Relaxed structures from a DFT study of these cases:
- trimethylgallium adsorbed on a full inhibitor layer of aniline (bound by aniline + OH* → C6H6N* + H2O; 4.2 per nm²) on amorphous HfO2 with 6.7 OH per nm²
- the reaction O-H* + GaMe3 → O-GaMe2* + CH4 (GaMe3 = trimethylgallium) at a full inhibitor layer of aniline (bound by aniline + OH* → C6H6N* + H2O; 4.2 per nm²) on amorphous HfO2 with 6.7 OH per nm²
- the reaction [C6H6N]* + GaMe3 → Me* + [C6H6N]GaMe2 (GaMe3 = trimethylgallium) at a full inhibitor layer of aniline (bound by aniline + OH* → C6H6N* + H2O; 4.2 per nm²) on amorphous HfO2 with 6.7 OH per nm²
- trimethylgallium adsorbed on a full inhibitor layer of aniline (bound by aniline + OH* → C6H6N* + H2O; 4.2 per nm²), less one molecule per cell, on amorphous HfO2 with 6.7 OH per nm²
- the reaction O-H* + GaMe3 → O-GaMe2* + CH4 (GaMe3 = trimethylgallium) at a full inhibitor layer of aniline (bound by aniline + OH* → C6H6N* + H2O; 4.2 per nm²), less one molecule per cell, on amorphous HfO2 with 6.7 OH per nm²
- the reaction [C6H6N]* + GaMe3 → Me* + [C6H6N]GaMe2 (GaMe3 = trimethylgallium) at a full inhibitor layer of aniline (bound by aniline + OH* → C6H6N* + H2O; 4.2 per nm²), less one molecule per cell, on amorphous HfO2 with 6.7 OH per nm²

They can include metastable forms and reference structures, such as a clean host or a free molecule. Learned potentials proposed many of the starting structures, and made any amorphous part.

A slab (C33GaH48Hf28N5O58), relaxed in r2SCAN+rVV10 with the first 49 atoms held:
173
Lattice="11.0452 0 0 -0.3012 10.8186 0 0 0 32.5" pbc="T T F"
H 3.936 6.808 6
O 4.147 7.473 6.655
H 0.503 1.544 7.021
H 2.618 3.776 7.005
O 1.034 0.885 7.479
O 1.971 3.436 7.627
H 6.892 8.544 7.691
O 1.544 9.102 7.869
O 9.528 8.735 8.066
Hf 3.057 7.979 8.209
H 4.377 10.627 8.22
O 2.018 6.307 8.3
O 4.565 9.685 8.312
O 6.901 8.257 8.61
Hf -0.088 9.996 8.559
O 10.165 4.413 8.75
Hf 2.333 1.742 8.914
O 4.261 1.958 8.916
Hf 1.026 4.792 8.981
H 6.879 6.044 8.958
O 9.872 0.572 9.287
O 6.962 5.309 9.578
O 7.571 2.533 9.751
Hf 8.725 8.243 9.782
O 1.72 0.124 9.932
Hf 5.617 9.168 10.042
O 1.548 3.061 10.13
Hf 8.717 4.309 10.109
O 3.958 7.954 10.117
Hf 5.618 2.347 10.356
O 9.403 6.454 10.389
O 10.53 9.066 10.431
O 5.564 0.263 10.567
Hf 8.797 1.012 10.78
O 7.66 9.826 10.836
O 0.983 5.385 10.872
O 5.046 4.194 10.951
O 6.887 7.56 10.973
O 9.74 2.813 11.216
Hf 6.206 5.764 11.69
O 1.466 8.172 11.661
Hf 0.733 10.249 11.7
Hf -0.152 6.857 11.828
Hf 0.517 3.438 11.92
O 7.726 4.499 11.956
O 4.279 2.079 12.061
O 6.846 1.814 12.203
Hf 3.387 7.977 12.179
O 5.192 9.052 12.168
O 9.961 0.189 12.263
O 1.003 1.493 12.35
O 4.18 6.127 12.352
Hf 5.15 0.294 12.648
O 10.276 5.036 12.581
O 2.789 10.184 12.552
Hf 4.046 3.955 12.817
O 9.396 8.11 12.795
Hf 7.376 8.691 12.759
O 2.073 4.036 13.152
O 6.751 6.886 13.478
O 6.7 10.459 13.509
Hf 7.476 3.154 13.566
O 5.807 4.34 13.615
O 0.432 9.92 13.723
O 0.368 6.869 13.905
Hf 10.773 1.071 13.985
O -0.053 3.153 14.188
O 8.849 1.757 14.305
O 3 8.102 14.261
O 4.452 0.027 14.565
Hf 10.235 5.146 14.562
O 3.87 2.822 14.8
O 8.287 4.704 14.822
Hf 10.146 8.615 14.751
Hf 2.217 10.075 14.781
O 6.487 1.903 14.943
O 7.923 8.746 14.888
H 5.7 4.967 15.001
O 1.572 1.232 15.083
Hf 1.875 3.343 15.097
Hf 7.896 0.155 15.171
O 3.224 5.25 15.2
Hf 7.485 6.657 15.381
Hf 1.893 6.801 15.368
O 9.613 10.539 15.377
O 9.493 6.826 15.606
O 0.757 5.015 15.789
O 0.942 8.637 15.835
Hf 4.848 1.488 15.911
O 5.818 5.394 15.925
H 7.584 3.342 16.604
O 6.511 0.15 16.706
N 3.093 10.693 16.862
Hf 4.164 4.848 17.004
O 2.57 3.445 17.141
H 3.845 10.041 17.098
H 0.826 0.566 17.264
N 6.917 7.399 17.284
N 2.779 6.709 17.395
H 3.555 7.375 17.447
H 6.265 10.411 17.503
H 5.987 7.104 17.566
H 9.424 8.279 17.6
N 5.171 2.868 17.678
C 7.597 3.263 17.681
H 2.216 2.873 17.838
H 9.691 3.698 17.815
H 0.428 5.586 17.992
C 2.807 0.33 18.063
C 1.465 0.728 18.122
C 7.34 8.38 18.14
C 8.679 8.816 18.176
H 4.486 2.589 18.383
C 6.41 3.001 18.369
C 8.783 3.478 18.373
C 1.937 7.031 18.494
C 0.725 6.363 18.687
N 5.005 5.581 18.787
H 6.019 5.652 18.817
C 6.434 9.006 19.03
C 9.068 9.86 18.995
H 10.111 10.147 19.006
H 5.416 8.626 19.086
H 4.628 0.176 19.195
C 3.589 0.492 19.219
H 3.248 8.552 19.249
C 0.958 1.33 19.274
H 10.963 1.639 19.29
C 2.306 8.032 19.391
H 2.713 4.475 19.575
C 6.451 2.94 19.767
C 8.814 3.438 19.763
C -0.082 6.69 19.77
C 6.829 10.069 19.831
C 8.146 10.525 19.808
H 10.02 6.172 19.903
C 4.487 5.599 20.077
H 5.531 2.776 20.32
H 9.735 3.63 20.301
H 8.734 0.594 20.359
C 3.072 1.07 20.37
C 1.754 1.515 20.399
C 3.261 4.98 20.365
C 7.637 3.164 20.453
C 1.502 8.349 20.473
H 6.104 10.551 20.476
C 0.302 7.677 20.67
H 6.135 6.675 20.94
C 5.175 6.21 21.137
H 3.703 1.184 21.244
H 1.816 9.123 21.164
H 1.349 1.974 21.291
H 8.343 7.549 21.293
H 7.633 3.146 21.537
H 10.716 7.927 21.511
C 2.717 5.025 21.639
H 1.752 4.564 21.82
H 10.726 10.427 21.802
C 8.248 7.84 22.343
C 4.635 6.233 22.414
H 10.211 1.01 22.516
Ga 8.323 9.798 22.512
H 6.92 0.926 22.565
C 10.047 10.747 22.594
C 3.397 5.653 22.676
H 7.301 7.451 22.718
H 9.056 7.354 22.894
H 5.792 10.208 22.894
C 6.705 10.78 23.071
H 5.184 6.715 23.215
H 10.539 10.546 23.551
H 2.974 5.685 23.672
H 7.063 0.169 24.144

A slab (C33GaH48Hf28N5O58), relaxed in r2SCAN+rVV10 with the first 49 atoms held:
173
Lattice="11.0452 0 0 -0.3012 10.8186 0 0 0 32.5" pbc="T T F"
H 3.936 6.808 6
O 4.147 7.473 6.655
H 0.503 1.544 7.021
H 2.618 3.776 7.005
O 1.034 0.885 7.479
O 1.971 3.436 7.627
H 6.892 8.544 7.691
O 1.544 9.102 7.869
O 9.528 8.735 8.066
Hf 3.057 7.979 8.209
H 4.377 10.627 8.22
O 2.018 6.307 8.3
O 4.565 9.685 8.312
O 6.901 8.257 8.61
Hf -0.088 9.996 8.559
O 10.165 4.413 8.75
Hf 2.333 1.742 8.914
O 4.261 1.958 8.916
Hf 1.026 4.792 8.981
H 6.879 6.044 8.958
O 9.872 0.572 9.287
O 6.962 5.309 9.578
O 7.571 2.533 9.751
Hf 8.725 8.243 9.782
O 1.72 0.124 9.932
Hf 5.617 9.168 10.042
O 1.548 3.061 10.13
Hf 8.717 4.309 10.109
O 3.958 7.954 10.117
Hf 5.618 2.347 10.356
O 9.403 6.454 10.389
O 10.53 9.066 10.431
O 5.564 0.263 10.567
Hf 8.797 1.012 10.78
O 7.66 9.826 10.836
O 0.983 5.385 10.872
O 5.046 4.194 10.951
O 6.887 7.56 10.973
O 9.74 2.813 11.216
Hf 6.206 5.764 11.69
O 1.466 8.172 11.661
Hf 0.733 10.249 11.7
Hf -0.152 6.857 11.828
Hf 0.517 3.438 11.92
O 7.726 4.499 11.956
O 4.279 2.079 12.061
O 6.846 1.814 12.203
Hf 3.387 7.977 12.179
O 5.192 9.052 12.168
O 9.961 0.187 12.263
O 4.178 6.127 12.349
O 1.003 1.493 12.35
Hf 5.152 0.294 12.649
O 10.276 5.037 12.58
O 2.79 10.182 12.554
Hf 4.046 3.956 12.813
O 9.397 8.109 12.789
Hf 7.376 8.697 12.756
O 2.074 4.04 13.154
O 6.746 6.891 13.475
O 6.695 10.461 13.513
Hf 7.473 3.153 13.568
O 5.805 4.341 13.61
O 0.434 9.918 13.724
O 0.368 6.872 13.91
Hf 10.771 1.071 13.985
O -0.057 3.151 14.183
O 8.845 1.752 14.306
O 2.993 8.101 14.267
O 4.447 0.034 14.566
Hf 10.227 5.146 14.559
Hf 10.142 8.615 14.747
O 3.868 2.829 14.807
O 8.282 4.698 14.822
Hf 2.218 10.072 14.782
O 6.482 1.904 14.942
O 7.932 8.753 14.87
H 5.689 4.967 15.008
O 1.57 1.233 15.085
Hf 1.87 3.34 15.094
Hf 7.899 0.151 15.177
O 3.227 5.265 15.215
Hf 7.469 6.661 15.373
Hf 1.881 6.803 15.382
O 9.617 10.54 15.376
O 9.48 6.824 15.597
O 0.753 5.014 15.779
O 0.94 8.637 15.844
Hf 4.848 1.49 15.912
O 5.811 5.389 15.93
H 7.524 3.363 16.602
O 6.512 0.162 16.716
N 3.103 10.686 16.868
Hf 4.147 4.844 17.012
O 2.542 3.447 17.142
H 3.864 10.039 17.09
N 6.867 7.478 17.223
H 0.856 0.603 17.263
N 2.713 6.659 17.45
H 9.389 8.332 17.447
H 5.931 7.207 17.505
H 6.286 10.435 17.519
H 3.467 7.34 17.559
N 5.129 2.868 17.697
C 7.552 3.258 17.675
H 2.223 2.83 17.817
H 9.653 3.661 17.786
H 0.4 5.416 17.958
C 2.82 0.297 18.079
C 1.486 0.721 18.137
C 7.339 8.424 18.099
C 8.679 8.848 18.083
H 4.449 2.573 18.401
C 6.375 2.987 18.377
C 8.751 3.439 18.352
C 1.821 6.922 18.524
N 5.062 5.644 18.732
H 6.065 5.804 18.73
C 0.63 6.203 18.665
C 9.13 9.83 18.947
H 10.177 10.1 18.915
C 6.49 9.012 19.067
H 4.629 0.08 19.228
C 3.592 0.404 19.25
H 5.469 8.647 19.153
C 0.97 1.28 19.305
H 10.98 1.606 19.317
C 2.11 7.93 19.448
H 3.041 8.481 19.36
H 2.805 4.454 19.5
C 8.802 3.355 19.74
H 9.846 5.984 19.749
C 10.788 6.518 19.687
C 6.436 2.885 19.771
C 6.958 9.992 19.936
C 8.278 10.427 19.872
C 4.578 5.581 20.028
H 5.523 2.711 20.332
H 9.735 3.522 20.266
C 3.373 4.914 20.306
C 3.063 0.939 20.416
C 1.749 1.398 20.45
C 7.636 3.076 20.442
H 8.937 0.381 20.54
C 1.23 8.23 20.474
C 0.03 7.533 20.593
H 6.283 10.42 20.67
H 6.209 6.659 20.922
C 5.27 6.15 21.109
H 1.474 9.024 21.17
H 3.685 1.008 21.301
H 10.352 7.819 21.346
H 1.341 1.827 21.356
H 7.654 3.025 21.525
C 2.869 4.847 21.594
H 8.355 5.804 21.619
H 1.93 4.336 21.766
H 10.763 3.445 22.196
C 4.768 6.066 22.398
C 8.534 6.207 22.618
H 8.317 7.276 22.606
C 3.562 5.42 22.655
C 10.813 3.856 23.207
Ga 10.349 5.775 23.229
H 5.328 6.513 23.212
H 7.808 5.72 23.276
H 1.405 7.18 23.515
H 0.753 3.639 23.62
H 3.171 5.359 23.663
H 10.067 3.318 23.798
C 0.477 7.089 24.082
H 0.012 8.074 24.147
H 0.741 6.764 25.092

A slab (C30H39Hf28N5O58), relaxed in r2SCAN+rVV10 with the first 49 atoms held:
160
Lattice="11.0452 0 0 -0.3012 10.8186 0 0 0 32.5" pbc="T T F"
H 3.936 6.808 6
O 4.147 7.473 6.655
H 0.503 1.544 7.021
H 2.618 3.776 7.005
O 1.034 0.885 7.479
O 1.971 3.436 7.627
H 6.892 8.544 7.691
O 1.544 9.102 7.869
O 9.528 8.735 8.066
Hf 3.057 7.979 8.209
H 4.377 10.627 8.22
O 2.018 6.307 8.3
O 4.565 9.685 8.312
O 6.901 8.257 8.61
Hf -0.088 9.996 8.559
O 10.165 4.413 8.75
Hf 2.333 1.742 8.914
O 4.261 1.958 8.916
Hf 1.026 4.792 8.981
H 6.879 6.044 8.958
O 9.872 0.572 9.287
O 6.962 5.309 9.578
O 7.571 2.533 9.751
Hf 8.725 8.243 9.782
O 1.72 0.124 9.932
Hf 5.617 9.168 10.042
O 1.548 3.061 10.13
Hf 8.717 4.309 10.109
O 3.958 7.954 10.117
Hf 5.618 2.347 10.356
O 9.403 6.454 10.389
O 10.53 9.066 10.431
O 5.564 0.263 10.567
Hf 8.797 1.012 10.78
O 7.66 9.826 10.836
O 0.983 5.385 10.872
O 5.046 4.194 10.951
O 6.887 7.56 10.973
O 9.74 2.813 11.216
Hf 6.206 5.764 11.69
O 1.466 8.172 11.661
Hf 0.733 10.249 11.7
Hf -0.152 6.857 11.828
Hf 0.517 3.438 11.92
O 7.726 4.499 11.956
O 4.279 2.079 12.061
O 6.846 1.814 12.203
Hf 3.387 7.977 12.179
O 5.192 9.052 12.168
O 9.961 0.187 12.264
O 1.001 1.493 12.35
O 4.177 6.126 12.35
Hf 5.152 0.294 12.648
O 10.276 5.036 12.581
O 2.791 10.182 12.551
Hf 4.045 3.957 12.814
O 9.398 8.108 12.789
Hf 7.377 8.697 12.755
O 2.074 4.033 13.157
O 6.745 6.891 13.473
O 6.696 10.461 13.51
Hf 7.475 3.153 13.569
O 5.805 4.339 13.613
O 0.434 9.918 13.723
O 0.37 6.869 13.909
Hf 10.773 1.07 13.985
O -0.056 3.152 14.189
O 8.847 1.753 14.302
O 2.995 8.101 14.264
O 4.45 0.032 14.564
Hf 10.229 5.145 14.562
Hf 10.144 8.615 14.749
O 3.87 2.829 14.817
O 8.284 4.698 14.822
Hf 2.221 10.071 14.78
O 6.487 1.903 14.947
O 7.933 8.754 14.87
H 5.698 4.962 14.997
O 1.574 1.233 15.08
Hf 1.871 3.339 15.1
Hf 7.898 0.153 15.173
O 3.225 5.261 15.207
Hf 7.472 6.663 15.372
Hf 1.885 6.803 15.378
O 9.616 10.54 15.379
O 9.483 6.825 15.599
O 0.753 5.014 15.789
O 0.941 8.637 15.841
Hf 4.849 1.487 15.914
O 5.816 5.388 15.921
H 7.548 3.409 16.627
O 6.519 0.153 16.717
N 3.099 10.679 16.864
Hf 4.157 4.845 17.002
H 3.859 10.038 17.104
H 0.816 0.486 17.22
O 2.555 3.449 17.151
N 6.863 7.476 17.218
N 2.744 6.673 17.434
H 5.926 7.205 17.499
H 3.497 7.36 17.522
H 9.402 8.265 17.508
H 6.292 10.418 17.515
N 5.142 2.865 17.686
C 7.567 3.263 17.697
H 9.666 3.659 17.842
H 2.204 2.887 17.856
H 0.462 5.406 18
C 2.788 0.303 18.056
C 1.436 0.671 18.087
C 7.339 8.403 18.114
C 8.692 8.784 18.142
H 4.453 2.577 18.385
C 6.383 2.968 18.377
C 8.76 3.416 18.392
C 1.871 6.936 18.527
N 5.082 5.621 18.73
H 6.089 5.744 18.681
C 0.7 6.193 18.705
H 5.446 8.666 19.114
C 6.48 9.001 19.065
C 9.15 9.724 19.05
H 10.207 9.957 19.061
H 4.59 0.188 19.232
C 3.543 0.481 19.23
C 0.89 1.268 19.22
H 10.888 1.547 19.211
H 3.072 8.536 19.308
C 2.164 7.955 19.434
H 2.82 4.546 19.64
C 6.432 2.818 19.767
C 8.801 3.277 19.775
C -0.143 6.469 19.773
H 9.988 5.895 19.884
C 6.953 9.944 19.972
C 8.289 10.329 19.961
C 4.668 5.59 20.051
H 5.514 2.628 20.314
H 9.73 3.414 20.316
C 2.986 1.059 20.363
C 1.659 1.479 20.36
C 3.451 4.985 20.409
C 7.627 2.975 20.455
C 1.322 8.22 20.503
H 8.955 0.251 20.66
C 0.161 7.476 20.68
H 6.269 10.372 20.698
H 6.404 6.591 20.83
C 5.453 6.131 21.083
H 3.596 1.196 21.25
H 1.229 1.945 21.238
H 1.577 9.015 21.194
H 7.632 2.877 21.535
H 10.535 7.693 21.503
C 3.021 4.96 21.726
H 2.066 4.504 21.963
C 5.023 6.091 22.4
C 3.803 5.512 22.736
H 5.648 6.523 23.174
H 3.47 5.487 23.765

A slab (C33GaH48Hf28N5O58), relaxed in r2SCAN+rVV10 with the first 49 atoms held:
173
Lattice="11.0452 0 0 -0.3012 10.8186 0 0 0 32.5" pbc="T T F"
H 3.936 6.808 6
O 4.147 7.473 6.655
H 0.503 1.544 7.021
H 2.618 3.776 7.005
O 1.034 0.885 7.479
O 1.971 3.436 7.627
H 6.892 8.544 7.691
O 1.544 9.102 7.869
O 9.528 8.735 8.066
Hf 3.057 7.979 8.209
H 4.377 10.627 8.22
O 2.018 6.307 8.3
O 4.565 9.685 8.312
O 6.901 8.257 8.61
Hf -0.088 9.996 8.559
O 10.165 4.413 8.75
Hf 2.333 1.742 8.914
O 4.261 1.958 8.916
Hf 1.026 4.792 8.981
H 6.879 6.044 8.958
O 9.872 0.572 9.287
O 6.962 5.309 9.578
O 7.571 2.533 9.751
Hf 8.725 8.243 9.782
O 1.72 0.124 9.932
Hf 5.617 9.168 10.042
O 1.548 3.061 10.13
Hf 8.717 4.309 10.109
O 3.958 7.954 10.117
Hf 5.618 2.347 10.356
O 9.403 6.454 10.389
O 10.53 9.066 10.431
O 5.564 0.263 10.567
Hf 8.797 1.012 10.78
O 7.66 9.826 10.836
O 0.983 5.385 10.872
O 5.046 4.194 10.951
O 6.887 7.56 10.973
O 9.74 2.813 11.216
Hf 6.206 5.764 11.69
O 1.466 8.172 11.661
Hf 0.733 10.249 11.7
Hf -0.152 6.857 11.828
Hf 0.517 3.438 11.92
O 7.726 4.499 11.956
O 4.279 2.079 12.061
O 6.846 1.814 12.203
Hf 3.387 7.977 12.179
O 5.192 9.052 12.168
O 9.973 0.185 12.25
O 1.007 1.496 12.345
O 4.174 6.127 12.344
O 2.795 10.183 12.546
Hf 5.149 0.294 12.64
O 10.276 5.039 12.601
Hf 4.042 3.96 12.807
O 9.401 8.104 12.784
Hf 7.37 8.702 12.757
O 2.078 4.03 13.162
O 6.736 6.892 13.467
O 6.691 10.468 13.52
Hf 7.466 3.154 13.574
O 5.799 4.342 13.604
O 0.435 9.918 13.71
O 0.378 6.833 13.933
Hf 10.779 1.075 13.969
O 8.853 1.748 14.248
O -0.029 3.166 14.193
O 3.01 8.115 14.265
O 4.453 0.069 14.549
Hf 10.225 5.126 14.592
Hf 10.138 8.613 14.729
O 8.281 4.696 14.84
Hf 2.226 10.095 14.773
O 3.886 2.84 14.854
O 7.92 8.746 14.86
O 6.527 1.935 15.004
H 5.63 4.984 15.029
O 1.613 1.21 15.057
Hf 1.907 3.303 15.118
Hf 7.91 0.168 15.174
O 3.175 5.284 15.198
O 9.618 10.535 15.333
Hf 7.443 6.651 15.361
Hf 1.899 6.851 15.376
O 9.461 6.824 15.594
O 0.924 8.666 15.818
Hf 4.877 1.472 15.944
O 5.754 5.402 15.94
O 0.673 5.038 15.98
H 10.841 1.758 16.537
H 9.582 3.005 16.565
O 6.524 0.166 16.722
N 3.187 10.595 16.837
H 3.962 9.935 16.937
Hf 4.05 4.816 17.03
C 10.399 2.553 17.132
O 2.432 3.526 17.143
H 7.283 3.84 17.086
N 6.858 7.473 17.218
H 9.295 8.553 17.193
H 0.997 0.462 17.434
N 2.727 6.788 17.419
H 5.94 7.187 17.535
H 3.603 7.315 17.477
H 6.283 10.43 17.516
H 0.038 6.896 17.643
N 4.932 2.788 17.753
Ga 0.662 3.884 17.79
C 8.606 9.018 17.882
H 9.952 2.083 18.01
C 7.331 8.457 18.048
C 2.968 0.036 18.127
C 7.23 3.525 18.121
C 1.646 0.447 18.299
H 4.157 2.45 18.327
C 0.574 7.196 18.537
H 10.041 10.442 18.494
C 6.081 2.888 18.587
H 9.088 4.425 18.638
H 6.03 5.779 18.575
C 1.971 7.206 18.559
N 5.049 5.572 18.735
C 9.044 10.069 18.666
C 8.249 3.848 19.004
C 6.549 8.97 19.107
H 4.521 10.49 19.143
H 5.582 8.515 19.302
C 3.487 10.793 19.259
C 1.181 0.819 19.554
H 9.812 7.501 19.639
H 0.155 1.148 19.67
C 0.6 4.404 19.665
C -0.151 7.541 19.67
C 2.611 7.622 19.727
C 8.246 10.597 19.673
H 3.145 4.086 19.81
H 3.692 7.637 19.76
C 6.039 2.477 19.922
H 10.663 4.791 19.924
C 7.003 10.016 19.901
H 1.34 5.13 19.981
C 4.851 5.366 20.088
H 0.76 3.468 20.21
H 8.878 0.616 20.273
H 5.145 2 20.297
C 8.196 3.462 20.339
C 3.312 0.325 20.513
C 3.793 4.565 20.538
C 2.006 0.766 20.67
H 6.545 6.529 20.73
H 6.372 10.392 20.698
C 7.091 2.749 20.784
C 0.495 7.93 20.835
C 1.883 7.977 20.853
H 8.994 3.727 21.023
C 5.708 5.918 21.055
H 3.971 0.258 21.372
H 1.631 1.047 21.647
H -0.077 8.199 21.714
H 2.409 8.285 21.749
H 7.018 2.446 21.822
C 3.582 4.338 21.888
H 4.845 8.847 21.987
H 2.749 3.716 22.198
C 5.509 5.668 22.403
C 4.442 4.885 22.836
H 6.327 8.9 22.955
C 5.261 9.118 22.956
H 6.193 6.095 23.128
H 5.106 10.179 23.148
H 4.771 8.53 23.73
H 4.285 4.703 23.892

A slab (C32GaH44Hf28N5O58), relaxed in r2SCAN+rVV10 with the first 49 atoms held:
168
Lattice="11.0452 0 0 -0.3012 10.8186 0 0 0 32.5" pbc="T T F"
H 3.936 6.808 6
O 4.147 7.473 6.655
H 0.503 1.544 7.021
H 2.618 3.776 7.005
O 1.034 0.885 7.479
O 1.971 3.436 7.627
H 6.892 8.544 7.691
O 1.544 9.102 7.869
O 9.528 8.735 8.066
Hf 3.057 7.979 8.209
H 4.377 10.627 8.22
O 2.018 6.307 8.3
O 4.565 9.685 8.312
O 6.901 8.257 8.61
Hf -0.088 9.996 8.559
O 10.165 4.413 8.75
Hf 2.333 1.742 8.914
O 4.261 1.958 8.916
Hf 1.026 4.792 8.981
H 6.879 6.044 8.958
O 9.872 0.572 9.287
O 6.962 5.309 9.578
O 7.571 2.533 9.751
Hf 8.725 8.243 9.782
O 1.72 0.124 9.932
Hf 5.617 9.168 10.042
O 1.548 3.061 10.13
Hf 8.717 4.309 10.109
O 3.958 7.954 10.117
Hf 5.618 2.347 10.356
O 9.403 6.454 10.389
O 10.53 9.066 10.431
O 5.564 0.263 10.567
Hf 8.797 1.012 10.78
O 7.66 9.826 10.836
O 0.983 5.385 10.872
O 5.046 4.194 10.951
O 6.887 7.56 10.973
O 9.74 2.813 11.216
Hf 6.206 5.764 11.69
O 1.466 8.172 11.661
Hf 0.733 10.249 11.7
Hf -0.152 6.857 11.828
Hf 0.517 3.438 11.92
O 7.726 4.499 11.956
O 4.279 2.079 12.061
O 6.846 1.814 12.203
Hf 3.387 7.977 12.179
O 5.192 9.052 12.168
O 9.973 0.185 12.25
O 1.006 1.496 12.345
O 4.175 6.127 12.345
O 2.795 10.183 12.546
Hf 5.148 0.294 12.641
O 10.277 5.039 12.601
Hf 4.042 3.96 12.807
O 9.402 8.103 12.784
Hf 7.371 8.703 12.756
O 2.077 4.03 13.162
O 6.737 6.892 13.467
O 6.691 10.467 13.52
Hf 7.466 3.154 13.574
O 5.799 4.341 13.604
O 0.436 9.918 13.71
O 0.379 6.833 13.933
Hf 10.778 1.074 13.969
O 8.853 1.747 14.249
O -0.031 3.165 14.193
O 3.01 8.115 14.264
O 4.454 0.069 14.55
Hf 10.226 5.126 14.592
Hf 10.14 8.612 14.729
O 8.281 4.696 14.84
Hf 2.227 10.096 14.773
O 3.886 2.84 14.854
O 7.921 8.747 14.86
O 6.528 1.935 15.005
H 5.632 4.985 15.027
O 1.612 1.209 15.059
Hf 1.906 3.303 15.119
Hf 7.91 0.167 15.174
O 3.176 5.285 15.196
O 9.619 10.534 15.334
Hf 7.445 6.654 15.361
Hf 1.9 6.848 15.375
O 9.462 6.825 15.595
O 0.925 8.666 15.818
Hf 4.877 1.474 15.943
O 5.755 5.404 15.939
O 0.675 5.033 15.977
H 10.848 1.747 16.543
H 9.589 2.995 16.576
O 6.528 0.167 16.724
N 3.19 10.594 16.836
H 3.967 9.936 16.928
Hf 4.052 4.818 17.029
C 10.407 2.542 17.14
O 2.437 3.523 17.142
H 7.287 3.846 17.079
N 6.854 7.481 17.212
H 9.29 8.575 17.199
N 2.721 6.783 17.42
H 1.002 0.459 17.459
H 5.936 7.191 17.527
H 3.593 7.315 17.484
H 6.288 10.428 17.516
H 0.028 6.867 17.632
N 4.938 2.791 17.751
Ga 0.671 3.869 17.8
C 8.599 9.024 17.897
H 9.962 2.071 18.019
C 2.98 0.028 18.131
C 7.236 3.534 18.116
C 7.325 8.458 18.054
C 1.659 0.438 18.318
H 4.165 2.452 18.328
C 0.558 7.17 18.529
H 10.034 10.434 18.542
C 6.088 2.896 18.584
H 9.092 4.44 18.629
H 6.033 5.785 18.569
C 1.955 7.194 18.556
N 5.052 5.578 18.731
C 9.036 10.058 18.704
C 8.254 3.861 18.997
C 6.54 8.951 19.119
H 4.543 10.479 19.127
H 5.573 8.494 19.303
C 3.51 10.779 19.255
C 1.207 0.799 19.581
H 9.791 7.455 19.625
H 0.182 1.128 19.709
C 0.613 4.386 19.676
C -0.173 7.507 19.659
C 2.587 7.618 19.725
C 8.239 10.562 19.724
H 3.172 4.077 19.826
H 3.668 7.646 19.762
C 6.047 2.488 19.919
H 10.677 4.773 19.936
C 6.995 9.978 19.938
H 1.354 5.112 19.989
C 4.852 5.393 20.087
H 0.775 3.45 20.22
H 8.875 0.565 20.344
H 5.155 2.009 20.297
C 8.202 3.48 20.333
C 3.346 0.296 20.517
C 3.806 4.583 20.548
C 2.041 0.735 20.69
H 6.526 6.593 20.715
H 6.363 10.334 20.744
C 7.1 2.764 20.78
C 0.465 7.901 20.827
C 1.852 7.964 20.849
H 8.999 3.748 21.016
C 5.695 5.979 21.048
H 4.013 0.221 21.37
H 1.673 1.006 21.672
H -0.113 8.163 21.705
H 2.373 8.276 21.746
H 7.028 2.463 21.819
C 3.589 4.383 21.901
H 2.766 3.752 22.219
C 5.486 5.762 22.4
C 4.429 4.969 22.842
H 6.157 6.218 23.12
H 4.267 4.81 23.901
